## MnAuZn6 [P4/mmm], silver dopant on a zinc site (Ag_Zn) (next to 4 Mn and 8 Zn), 8.33% Ag doping
PBEsol+DMFT results
largest persistent d-electron local moment in the paramagnet: 2.869 μB
largest instantaneous d-electron local moment: 3.101 μB

## V4ZnGeC2 [P-6m2]
HSE06 results
calculated electronic band gap: 0.0 eV

## hexagonal BaBr2 [P-62m], (10-10) surface, 21.9 Å film
MS1 results
ionization potential (IP): 6.9 eV

## Ti4ZnN2 [Cmcm], neutral titanium vacancy defect (Vac_Ti) (4-fold site), 42-atom supercell, elemental reference states
MACE-MPA-0 (machine-learned potential) results
E_form: 4.0 eV